Calculations on NaMgZnBeScSe5 (space group No. 160) with r²SCAN yield a formation energy of -1.33 eV per atom.